We ran rVV10 on Cl substituting for S (site 3 of 3) in TaMo3S6Se2 [P-6m2] (1 in 18) and found that its substitution energy is 0.85 eV.
We ran r²SCAN on Te substituting for S in Mg3SSe2 [Cc] (1 in 6) and found that its substitution energy is 1.40 eV.
When the point defect Ba_{K} in Rb2KNbO4 [I-42m] (1 in 4) is calculated with GGA-PBEsol, the substitution energy is -0.28 eV.
When Mo substituting for Nb in NbS [P3m1] (1 in 18) is calculated with r²SCAN+SOC (remark: doubtful: it includes the strain energy of another functional's geometry), the substitution energy is 1.47 eV.
When the point defect Pb_{Al} in BaPd2Al [R-3m] (1 in 8) is calculated with AM05 (remark: doubtful: it includes the strain energy of another functional's geometry), the substitution energy is 0.97 eV.
When the point defect K_{La} (next to 1 Ca, 3 La and 12 Pt) in CaLa3Pt8 [Cm] (1 in 9) is calculated with PET-OMat-S (machine-learned potential), the substitution energy is 2.11 eV.
We ran SevenNet-0 (machine-learned potential) on the point defect F_{O} in Ba2ZrRuO6 [I4/mmm] (1 in 18) and found that its substitution energy is -0.87 eV.
When the point defect In_{Sn} (12-fold site) in Y2Sn3Sb [I41/amd] (1 in 12) is calculated with DFT-LDA (remark: doubtful: it includes the strain energy of another functional's geometry), the substitution energy is 0.36 eV.
When the point defect Pd_{Mo} (site 1 of 2) in δ3-molybdenum mononitride (1 in 16) is calculated with vdW-DF3-opt2 (remark: doubtful: it includes the strain energy of another functional's geometry), the substitution energy is 3.28 eV.
We ran r²SCAN on the point defect Co_{Cr} in SrCrNiP2 [I-4m2] (1 in 5) and found that its substitution energy is -0.40 eV.
When the point defect S_{Cl} in Cs2CdSnCl6 [Fm-3m] (1 in 18) is calculated with PET-OMat-S (machine-learned potential), the substitution energy is 2.39 eV.
When the point defect Pb_{Nb} in NbMoN [P3m1] (1 in 9) is calculated with GGA-PBEsol, the substitution energy is 3.54 eV.
We ran MACE-MPA-0 (machine-learned potential) on the point defect Eu_{La} in pyrochlore-type lanthanum zirconate (1 in 8) and found that its substitution energy is 1.73 eV.
When the point defect Br_{Te} (site 2 of 2) in RhPd3Te6 [R3] (1 in 18) is calculated with PET-OMat-S (machine-learned potential), the substitution energy is 0.04 eV.
We ran DFT-LDA on the point defect Cd_{Cu} in ZrAuCu [P-6m2] (1 in 12) (remark: doubtful: it includes the strain energy of another functional's geometry) and found that its substitution energy is -0.16 eV.
We ran PET-MAD-S 1.6 (machine-learned potential) on the point defect Ge_{As} (site 3 of 7) in In4GaAl2As7 [Cm] (1 in 21) and found that its substitution energy is 1.51 eV.
We ran r²SCAN on the point defect Zr_{Sn} in RaB2SnO6 [R-3] (1 in 7) (remark: doubtful: the cell isn't fully relaxed) and found that its substitution energy is -5.75 eV.
We ran optB88-vdW on the point defect Hg_{Au} in Pd3AuBi6Sb2 [R-3] (1 in 4) (remark: doubtful: it includes the strain energy of another functional's geometry) and found that its substitution energy is 0.68 eV.
We ran BEEF-vdW on the point defect Pt_{Cu} in stannite-type copper zinc germanium selenide (1 in 8) (remark: doubtful: it includes the strain energy of another functional's geometry) and found that its substitution energy is 1.17 eV.
We ran PET-OMat-S (machine-learned potential) on the point defect Hf_{Ta} (site 2 of 4) in ordered Ta0.5Nb0.5As0.125P0.875 [Cm] (1 in 8) and found that its substitution energy is -0.47 eV.
When the point defect Ag_{Bi} in rhombohedral double perovskite Ba2BiTaO6 (1 in 4) is calculated with r²SCAN+D3(BJ)-ATM, the substitution energy is 3.14 eV.
We ran r²SCAN on the point defect C_{P} (site 3 of 6) in In5Al2NP6 [P1] (1 in 12) (remark: doubtful) and found that its substitution energy is 2.88 eV.
We ran r²SCAN on the point defect Sn_{Al} in Rh3CuAl2 [P4/mmm] (1 in 8) and found that its substitution energy is 1.59 eV.
We ran r²SCAN on the point defect As_{Sn} in CaMgSn [P4/nmm] (1 in 8) and found that its substitution energy is -0.49 eV.
When the point defect Si_{C} (site 4 of 7) in Hf4Zr3C7 [Cm] (1 in 21) is calculated with HSE (remark: doubtful: it includes the strain energy of another functional's geometry), the substitution energy is 2.74 eV.
When the point defect S_{Te} (next to 3 Na, 1 Sr and 2 Th) in Na2SrThTe4 [P2/m] (1 in 16) is calculated with r²SCAN, the substitution energy is -0.90 eV.
We ran MACE-MPA-0 (machine-learned potential) on the point defect Ni_{Pt} (next to 8 Pt and 4 V) in TiVPt6 [P4/mmm] (1 in 24) and found that its substitution energy is 0.42 eV.
When Pt substituting for Ir in Ti4IrAu [P4/mmm] (1 in 4) is calculated with HSE, the substitution energy is 0.30 eV.
When Mo substituting for Zr in ZrRu3C [Pm-3m] (1 in 8) is calculated with r²SCAN, the substitution energy is 3.08 eV.
When Pb substituting for Sb in Cu5Sb [C2/m] (1 in 6) is calculated with GGA-PBEsol, the substitution energy is 0.71 eV.
When the point defect O_{N} (site 1 of 3) in Zr6N5 [C2/m] (1 in 15) is calculated with SevenNet-0 (machine-learned potential), the substitution energy is -1.28 eV.
When the point defect Re_{Mo} (next to 2 Mo and 6 V) in V3Mo4 [R-3] (1 in 16) is calculated with r²SCAN, the substitution energy is -0.68 eV.